Simulation summary

[HSE06] α-gallium(III) nitride, Sc–Zn defect pair (Sc_{Ga}–Zn_{Ga}), charge 0, spin 1/2, about Cs symmetry, nucleus: Ga with 4 N at 1.94 to 1.95 Å, 4.43 Å from the atom with the most spin, mean of 2 alike (remark: the isotropic part lacks core polarization): Fermi contact term for ⁶⁹Ga = -11.3 MHz, b(⁶⁹Ga) (axial hf term, A∥ = a + 2b) = 0.81 MHz